Computed values

Formula  Symmetry  Method  Thermal expansion along c at 300 K by a learned potential [10⁻⁶/K]
Zn3CrN4  Pmn21  PET-OMAD, quasi-harmonic to first order, on a structure that the potential relaxed and DFT didn't  4.8